triclinic manganese molybdenum fluoride (MnMo₂F₁₂) in P1̄ by r²SCAN+U+rVV10 shifted to the HSE06 gap -> index of refraction at 589 nm for light polarized 43° from the c-axis 1.70, n (λ = 589 nm, E at 16° to b) 1.73, refractive index n at 43° from [100] (λ = 589 nm) 1.85